First-principles data

compound, space group, system, method, remark, result
intermetallic SrPtZn, P4/nmm, "neutral strontium-on-zinc antisite, 24 atoms/cell", r2SCAN, -, N(E) within ~0.4 eV of E_F 0.346 states/eV per atom
intermetallic SrPd₂GaSn, P4/nmm, "neutral vacant tin site, 30 atoms/cell", PBEsol, -, N(E) within ~0.4 eV of E_F 0.535 states/eV per atom
Ti₂Pt₂SSe₇, P3m1, "neutral vacant platinum site (site 2 of 2), 36 atoms/cell", HSE03, "doubtful: the average over energy may be far from the value at the Fermi level itself, and can even change the other way", N(E) within ~0.4 eV of E_F 0.204 states/eV per atom
platinum telluride Pt₂Te₃, C2/m, "substitutional aluminum impurity at the platinum site (next to 3 Pt and 3 Te), sublattice concentration 1/12", r2SCAN, -, N(E) within ~0.4 eV of E_F 0.338 states/eV per atom
TiTa2AlC2, P63/mmc, "Sn substituting for Al, 1 in 8", BEEF-vdW, -, N(E) within ~0.4 eV of E_F 0.295 states/eV per atom
platinum silicide Pt₂Si, P31m, "substitutional gold impurity at the platinum site (11-fold site), sublattice concentration 1/18", HSE06, -, N(E) within ~0.4 eV of E_F 0.100 states/eV per atom
intermetallic Pt₂Sn₃, P6₃/mmc, -, r2SCAN, -, N(E) within ~0.4 eV of E_F 0.307 states/eV per atom
zirconium boride Zr₂B, R3m, "neutral vacant zirconium site (site 1 of 4), 24 atoms/cell", HSE06, -, N(E) within ~0.4 eV of E_F 0.575 states/eV per atom
HfTiAsP, P63mc, "neutral As vacancy, 32-atom cell", optB88-vdW, -, N(E) within ~0.4 eV of E_F 0.454 states/eV per atom
L12 PtNi3, Pm-3m, "Mg substituting for Pt, 1 in 8", r2SCAN, -, N(E) within ~0.4 eV of E_F 0.994 states/eV per atom; cell spin magnetic moment 20.57 μ_B; largest local magnetic moment (spin contribution) 0.829 μ_B
yttrium copper germanide YCu₆Ge₂, P4/mmm, -, TASK, -, N(E) within ~0.4 eV of E_F 0.287 states/eV per atom
molybdenum chromium nitride Mo₅Cr₃N₈, P3m1, "substitutional sulfur impurity at the nitrogen site (site 7 of 8), 4.17% S substitution", MS-B86bl, -, N(E) within ~0.4 eV of E_F 0.529 states/eV per atom